PET-MAD-S 1.6+D3(BJ) (machine-learned potential) run on AlB3N4 (Imm2) finished: volume = 10 Å³ per atom